Calculated properties

Cu<sub>5</sub>Cl<sub>4</sub>Br (I4/mmm, No. 139)
functional: GFN1-xTB (tight binding)
effective mass of electrons: 0.28 m₀

TiPI (P3m1, No. 156)
functional: LDA
m<sub>h</sub>* (harmonic average over directions): 0.392 m₀